{"compound": "PtRb2Cl6", "space_group": "Fm-3m", "method": "r2SCAN+rVV10", "electron density of states mass [m_e]": 1.4, "effective density of conduction states at 300 K [per cm³]": 4.3e+19, "distance to the next conduction band [eV]": 0.83, "hole mass [m_e]": 2.9, "hole density of states mass [m_e]": 13, "effective density of valence states at 300 K [per cm³]": 1.1e+21}
{"compound": "C9H7IN2O", "space_group": "P-1", "method": "r2SCAN+rVV10", "electron density of states mass [m_e]": 6.9, "effective density of conduction states at 300 K [per cm³]": 4.6e+20, "distance to the next conduction band [eV]": 0.10, "hole mass [m_e]": 8.0, "hole density of states mass [m_e]": 7.5, "effective density of valence states at 300 K [per cm³]": 5.2e+20}
{"compound": "SrPtB2O6", "space_group": "R-3", "method": "DFT-r2SCAN", "electron density of states mass [m_e]": 6.1, "effective density of conduction states at 300 K [per cm³]": 3.8e+20, "distance to the next conduction band [eV]": 0.40, "hole mass [m_e]": 2.5, "hole density of states mass [m_e]": 8.2, "effective density of valence states at 300 K [per cm³]": 5.8e+20}
{"compound": "KSbSeS", "space_group": "C2", "method": "r2SCAN+rVV10", "electron density of states mass [m_e]": 1.1, "effective density of conduction states at 300 K [per cm³]": 3e+19, "distance to the next conduction band [eV]": 0.09, "hole mass [m_e]": 0.92, "hole density of states mass [m_e]": 0.95, "effective density of valence states at 300 K [per cm³]": 2.3e+19}
{"compound": "MnHgCl6", "space_group": "R-3m", "method": "r2SCAN+U+rVV10", "electron density of states mass [m_e]": 7.3, "effective density of conduction states at 300 K [per cm³]": 5e+20, "distance to the next conduction band of its spin [eV]": 0.02, "hole mass [m_e]": 3.0, "hole density of states mass [m_e]": 6.8, "effective density of valence states at 300 K [per cm³]": 4.5e+20}
{"compound": "PdFr2F5", "space_group": "P4/mmm", "method": "DFT-r2SCAN", "electron density of states mass [m_e]": 5.7, "effective density of conduction states at 300 K [per cm³]": 3.4e+20, "distance to the next conduction band of its spin [eV]": 0.12, "hole mass [m_e]": 0.57, "hole density of states mass [m_e]": 5.2, "effective density of valence states at 300 K [per cm³]": 3e+20}
{"compound": "LiCu3O2", "space_group": "Ibam", "method": "DFT-r2SCAN", "electron density of states mass [m_e]": 0.28, "effective density of conduction states at 300 K [per cm³]": 3.7e+18, "distance to the next conduction band [eV]": 0.36, "hole mass [m_e]": 1.1, "hole density of states mass [m_e]": 1.5, "effective density of valence states at 300 K [per cm³]": 4.5e+19}
{"compound": "Bi2Li8Po", "space_group": "Immm", "method": "DFT-r2SCAN", "electron density of states mass [m_e]": 0.45, "effective density of conduction states at 300 K [per cm³]": 7.6e+18, "distance to the next conduction band [eV]": 1.09, "hole mass [m_e]": 0.40, "hole density of states mass [m_e]": 1.3, "effective density of valence states at 300 K [per cm³]": 3.8e+19}
{"compound": "AcCN2F", "space_group": "P21/m", "method": "DFT-r2SCAN", "electron density of states mass [m_e]": 0.94, "effective density of conduction states at 300 K [per cm³]": 2.3e+19, "distance to the next conduction band [eV]": 1.08, "hole mass [m_e]": 1.2, "hole density of states mass [m_e]": 1.5, "effective density of valence states at 300 K [per cm³]": 4.8e+19}
{"compound": "C6H9ClCuN2O4", "space_group": "P-1", "method": "r2SCAN+rVV10", "electron density of states mass [m_e]": 24, "effective density of conduction states at 300 K [per cm³]": 3e+21, "distance to the next conduction band of its spin [eV]": 0.63, "hole mass [m_e]": 4.3, "hole density of states mass [m_e]": 6.5, "effective density of valence states at 300 K [per cm³]": 4.1e+20}
{"compound": "Ca3Cr2O7", "space_group": "Cmc21", "method": "r2SCAN+U", "electron density of states mass [m_e]": 10, "effective density of conduction states at 300 K [per cm³]": 8.1e+20, "distance to the next conduction band of its spin [eV]": 0.00, "hole mass [m_e]": 4.0, "hole density of states mass [m_e]": 8.3, "effective density of valence states at 300 K [per cm³]": 6e+20}
{"compound": "ZnErCsTe3", "space_group": "Cmcm", "method": "r2SCAN+rVV10", "electron density of states mass [m_e]": 1.2, "effective density of conduction states at 300 K [per cm³]": 3.4e+19, "distance to the next conduction band [eV]": 0.26, "hole mass [m_e]": 0.44, "hole density of states mass [m_e]": 0.73, "effective density of valence states at 300 K [per cm³]": 1.6e+19}
{"compound": "HgNaFrF6", "space_group": "P312", "method": "DFT-r2SCAN", "electron density of states mass [m_e]": 16, "effective density of conduction states at 300 K [per cm³]": 1.6e+21, "distance to the next conduction band of its spin [eV]": 0.00, "hole mass [m_e]": 45, "hole density of states mass [m_e]": 20, "effective density of valence states at 300 K [per cm³]": 2.2e+21}
{"compound": "SnAuTlS3", "space_group": "P21/m", "method": "r2SCAN+rVV10", "electron density of states mass [m_e]": 1.7, "effective density of conduction states at 300 K [per cm³]": 5.5e+19, "distance to the next conduction band [eV]": 0.21, "hole mass [m_e]": 1.6, "hole density of states mass [m_e]": 4.0, "effective density of valence states at 300 K [per cm³]": 2e+20}
{"compound": "UBiBa2S6", "space_group": "C2/m", "method": "r2SCAN+rVV10", "electron density of states mass [m_e]": 4.1, "effective density of conduction states at 300 K [per cm³]": 2.1e+20, "distance to the next conduction band of its spin [eV]": 0.04, "hole density of states mass [m_e]": 26, "effective density of valence states at 300 K [per cm³]": 3.3e+21, "distance to the next valence band of its spin [eV]": 0.31}
{"compound": "La4PN2Te2", "space_group": "C2/m", "method": "r2SCAN+rVV10", "electron density of states mass [m_e]": 9.2, "effective density of conduction states at 300 K [per cm³]": 7e+20, "distance to the next conduction band of its spin [eV]": 0.70, "hole mass [m_e]": 2.4, "hole density of states mass [m_e]": 4.2, "effective density of valence states at 300 K [per cm³]": 2.2e+20}
{"compound": "C7H10O5", "space_group": "P21", "method": "r2SCAN+rVV10", "electron density of states mass [m_e]": 18, "effective density of conduction states at 300 K [per cm³]": 2e+21, "distance to the next conduction band [eV]": 0.00, "hole mass [m_e]": 4.9, "hole density of states mass [m_e]": 6.3, "effective density of valence states at 300 K [per cm³]": 3.9e+20}
{"compound": "UCuBi2S6", "space_group": "R3", "method": "r2SCAN+rVV10", "electron density of states mass [m_e]": 3.0, "effective density of conduction states at 300 K [per cm³]": 1.3e+20, "distance to the next conduction band of its spin [eV]": 0.14, "distance to the conduction bottom of the other spin [eV]": 0.43, "hole mass [m_e]": 3.1, "hole density of states mass [m_e]": 7.2}
{"compound": "Cs2MnRhS4", "space_group": "C2/c", "method": "r2SCAN+rVV10", "electron density of states mass [m_e]": 2.2, "effective density of conduction states at 300 K [per cm³]": 7.9e+19, "distance to the next conduction band of its spin [eV]": 0.04, "hole mass [m_e]": 7.0, "hole density of states mass [m_e]": 6.6, "effective density of valence states at 300 K [per cm³]": 4.2e+20}
{"compound": "LiNaF2", "space_group": "R-3m", "method": "DFT-r2SCAN", "electron density of states mass [m_e]": 0.69, "effective density of conduction states at 300 K [per cm³]": 1.4e+19, "distance to the next conduction band [eV]": 3.31, "hole mass [m_e]": 6.3, "hole density of states mass [m_e]": 14, "effective density of valence states at 300 K [per cm³]": 1.3e+21}
{"compound": "AcRbGeO4", "space_group": "P21/m", "method": "DFT-r2SCAN", "electron density of states mass [m_e]": 0.43, "effective density of conduction states at 300 K [per cm³]": 7e+18, "distance to the next conduction band [eV]": 1.85, "hole mass [m_e]": 2.5, "hole density of states mass [m_e]": 4.9, "effective density of valence states at 300 K [per cm³]": 2.8e+20}
{"compound": "KInC2O6", "space_group": "R-3", "method": "DFT-r2SCAN", "electron density of states mass [m_e]": 2.0, "effective density of conduction states at 300 K [per cm³]": 7.2e+19, "distance to the next conduction band [eV]": 1.57, "hole mass [m_e]": 5.6, "hole density of states mass [m_e]": 15, "effective density of valence states at 300 K [per cm³]": 1.4e+21}
{"compound": "NpAg2Ba2S5", "space_group": "C2/m", "method": "r2SCAN+rVV10", "electron density of states mass [m_e]": 4.8, "effective density of conduction states at 300 K [per cm³]": 2.7e+20, "distance to the next conduction band of its spin [eV]": 0.00, "distance to the conduction bottom of the other spin [eV]": 0.76, "hole mass [m_e]": 1.1, "hole density of states mass [m_e]": 0.79}
{"compound": "Sn2O4C", "space_group": "P212121", "method": "DFT-r2SCAN", "electron density of states mass [m_e]": 5.2, "effective density of conduction states at 300 K [per cm³]": 3e+20, "distance to the next conduction band [eV]": 0.00, "hole mass [m_e]": 4.9, "hole density of states mass [m_e]": 6.1, "effective density of valence states at 300 K [per cm³]": 3.7e+20}
{"compound": "Ag2GeSiTe4", "space_group": "Fmm2", "method": "r2SCAN+rVV10", "electron density of states mass [m_e]": 0.24, "effective density of conduction states at 300 K [per cm³]": 3e+18, "distance to the next conduction band [eV]": 2.02, "hole mass [m_e]": 0.40, "hole density of states mass [m_e]": 0.65, "effective density of valence states at 300 K [per cm³]": 1.3e+19}
{"compound": "ZnLu2O4", "space_group": "C2/m", "method": "DFT-r2SCAN", "electron density of states mass [m_e]": 0.51, "effective density of conduction states at 300 K [per cm³]": 9.1e+18, "distance to the next conduction band [eV]": 1.88, "hole mass [m_e]": 2.2, "hole density of states mass [m_e]": 2.3, "effective density of valence states at 300 K [per cm³]": 8.7e+19}
{"compound": "V3O4F2", "space_group": "C2/m", "method": "r2SCAN+U", "electron density of states mass [m_e]": 4.4, "effective density of conduction states at 300 K [per cm³]": 2.3e+20, "distance to the next conduction band of its spin [eV]": 0.05, "distance to the conduction bottom of the other spin [eV]": 0.43, "hole mass [m_e]": 2.4, "hole density of states mass [m_e]": 3.4}
{"compound": "In3Sc2TmSe6", "space_group": "C2/m", "method": "r2SCAN+rVV10", "electron density of states mass [m_e]": 2.8, "effective density of conduction states at 300 K [per cm³]": 1.2e+20, "distance to the next conduction band [eV]": 0.01, "hole mass [m_e]": 0.22, "hole density of states mass [m_e]": 0.26, "effective density of valence states at 300 K [per cm³]": 3.4e+18}
{"compound": "LiIn2AsO6", "space_group": "R3", "method": "DFT-r2SCAN", "electron density of states mass [m_e]": 0.29, "effective density of conduction states at 300 K [per cm³]": 3.9e+18, "distance to the next conduction band [eV]": 3.42, "hole mass [m_e]": 4.1, "hole density of states mass [m_e]": 15, "effective density of valence states at 300 K [per cm³]": 1.5e+21}
{"compound": "MgAgYTe3", "space_group": "P21/m", "method": "r2SCAN+rVV10", "electron density of states mass [m_e]": 0.62, "effective density of conduction states at 300 K [per cm³]": 1.2e+19, "distance to the next conduction band [eV]": 0.46, "hole mass [m_e]": 0.47, "hole density of states mass [m_e]": 0.75, "effective density of valence states at 300 K [per cm³]": 1.6e+19}
{"compound": "RaCeN2", "space_group": "P63/mmc", "method": "DFT-r2SCAN", "electron density of states mass [m_e]": 1.5, "effective density of conduction states at 300 K [per cm³]": 4.4e+19, "distance to the next conduction band [eV]": 0.21, "hole mass [m_e]": 1.1, "hole density of states mass [m_e]": 1.6, "effective density of valence states at 300 K [per cm³]": 5.2e+19}
{"compound": "C8H10F3N3O4", "space_group": "P1", "method": "r2SCAN+rVV10", "electron density of states mass [m_e]": 11, "effective density of conduction states at 300 K [per cm³]": 9.2e+20, "distance to the next conduction band [eV]": 0.15, "hole mass [m_e]": 9.1, "hole density of states mass [m_e]": 8.1, "effective density of valence states at 300 K [per cm³]": 5.8e+20}